First-principles data

| crystal | space group | functional | result |
|---|---|---|---|
| CoAuS2 | P2/c, no. 13 | r2SCAN | me* at 22° from [10−1] 0.10 m_0; me* at 14° from [101] 0.43 m_0; electron effective mass me* along the b direction 0.48 m_0 |
| LiAcSi | P63/mmc, no. 194 | r2SCAN | wavelength of the dip in reflectivity 440 nm; reflectance at the dip minimum 33 % |
| HfWGa | Pmmn, no. 59 | r2SCAN | ħω_p (intraband, unscreened) 4.49 eV; smallest principal value of unscreened ħω_p 3.38 eV; lowest-energy plasmon 19.14 eV; solar-weighted absorptance of an optically thick sample 44 %; visible light transmission (VLT) through a 10 nm film 24 %; hyperbolic bandwidth 0.00 eV |
| Y8ZnTe4S3 | R-3m, no. 166 | r2SCAN+rVV10 | DOS at EF 0.55 per eV per atom |
| KNa2Zn2F7 | I4/mmm | r2SCAN | in-plane (ab) electron effective mass 0.51 m_0; electron effective mass along c 0.54 m_0 |
| BaMg6Ga4 | P-6m2, no. 187 | r2SCAN | compression modulus 46 GPa |
| K5BrCl4 | C2/m, no. 12 | HSE06 | computed Eg^dir 6.06 eV; computed Eg (with SOC) 5.98 eV |
| SrMnFeAs2 | I-4m2 | HSE06 | computed Eg^dir 0.71 eV |
| Y2RuGa4Ge2 | I4/mmm, no. 139 | r2SCAN | Vzz at the Ga nucleus 12.4 ×10²¹ V/m²; ηQ(Ga) 0.85; magnitude of CQ(Ga) 51.1 MHz; highest zero-field quadrupole resonance frequency of the Ga nuclei 28.5 MHz; Vzz at the Ge nucleus 2.47 ×10²¹ V/m²; ηQ(Ge) 0.00 |
| VFe6Si | P4/mmm, no. 123 | r2SCAN | DOS at EF 0.72 per eV per atom |
| TaRhGe | F-43m, no. 216 | r2SCAN | effective mass of electrons 0.29 m_0 |
| BaCm2F8 | C2/m | r2SCAN | E_hull 20 meV atom⁻¹; crystal binding energy relative to isolated atoms 5.76 eV atom⁻¹; mass per unit volume 7.78 g cm⁻³; total moment μ_tot 0.00 μB per formula unit; DFT+SOC formation energy -4.225 eV atom⁻¹ |